First-principles data

At the RPBE//r2SCAN+rVV10 level, the reaction Hf(NEtMe)4 → C12H31HfN4* + H* (by C-H scission; Hf(NEtMe)4 = tetrakis(ethylmethylamido)hafnium) on bare Mo(110) slab (1.12 nm² supercell) (remark: r2SCAN+rVV10 missed its lab check on barriers; crowded by its periodic images) shows an activation barrier relative to the adsorbed state of 0.55 eV and a TS energy relative to separated reactants of 0.92 eV. According to DFT-r2SCAN, the Σ53 (6-41)[11-2] symmetric tilt grain boundary in rock-salt TiN has a minimum N-N distance of 2.64 angstrom, a nearest-neighbor N-Ti distance (shortest) of 1.91 angstrom and a minimum Ti-Ti distance of 2.74 angstrom. According to DD-r2SCAN, a N–N defect pair (N_i–N_i) in monoclinic hafnium oxide (lowest-energy configuration for each charge state) (remark: not checked against measurements) has a lowest principal value of the force dipole tensor at defect charge q = 0 (positive when it dilates the crystal) of 10.7 eV, an intermediate principal elastic dipole component, charge 0 (sign convention: positive = expansive) of 15.5 eV and a highest principal component of the elastic dipole tensor, P_max (charge state 0, positive for expansion of the host) of 20.0 eV. According to scalar-relativistic r2SCAN, an isolated pair of neutral Cr and Mo atoms (lowest electronic state found, classical scattering by the repulsive part of the potential, by centre-of-mass energy) (remark: not checked against measurements) has a MTCS at 100 eV of 3.50 Å², a MTCS at 300 eV of 2.31 Å², a MTCS at 1000 eV of 1.34 Å² and a MTCS at 3000 eV of 0.692 Å².